{"formula": "Ba2MnO3 (barium manganese oxide)", "sg": "Immm", "xc": "PBEsol", "incompressibility [GPa]": 90}
{"formula": "Br2Mg2Se", "sg": "P-3m1", "xc": "rev-vdW-DF2", "incompressibility [GPa]": 28}
{"formula": "Be3Mg2STe4", "sg": "R3m", "xc": "PET-OMat-S (machine-learned potential)", "incompressibility [GPa]": 45}
{"formula": "BaSr4Ca", "sg": "P4/mmm", "xc": "r²SCAN", "incompressibility [GPa]": 12}
{"formula": "Ru2CuNi intermetallic", "sg": "Pmm2", "xc": "MACE-MPA-0 (machine-learned potential)", "incompressibility [GPa]": 212}
{"formula": "Y3ZrO (yttrium zirconium oxide)", "sg": "Pm-3m", "xc": "PBEsol", "incompressibility [GPa]": 81}
{"formula": "LaPdZnGa2", "sg": "I-4m2", "xc": "PET-OMat-S (machine-learned potential)", "incompressibility [GPa]": 81}
{"formula": "Au3Zn2", "sg": "I4/mmm", "xc": "PBEsol", "incompressibility [GPa]": 150}
{"formula": "dilead silicate", "sg": "I4/mmm", "xc": "MACE-MPA-0 (machine-learned potential)", "remark": "doubtful: the cell is unstable against strain in DFT", "incompressibility [GPa]": 78}
{"formula": "Bi3Ca2Cd2K4Sb", "sg": "Fmm2", "xc": "HISS", "incompressibility [GPa]": 21}
{"formula": "Au2InSn intermetallic", "sg": "Pm", "xc": "PBEsol", "incompressibility [GPa]": 84}
{"formula": "Ca3RhC4", "sg": "C2/m", "xc": "PBEsol", "incompressibility [GPa]": 73}
{"formula": "Hg4S2SeTe", "sg": "Cm", "xc": "MACE-MPA-0 (machine-learned potential)", "incompressibility [GPa]": 40}
{"formula": "MgCoSb (magnesium cobalt antimonide)", "sg": "F-43m", "xc": "HISS", "incompressibility [GPa]": 104}
{"formula": "As2BiLu3", "sg": "P-3m1", "xc": "MACE-MPA-0 (machine-learned potential)", "incompressibility [GPa]": 69}
{"formula": "Au3In4 intermetallic", "sg": "R-3m", "xc": "MACE-MPA-0 (machine-learned potential)", "incompressibility [GPa]": 43}